Simulation summary

BaPd₂S₄ [No. 11] / r²SCAN+rVV10 / bulk elastic modulus 56 GPa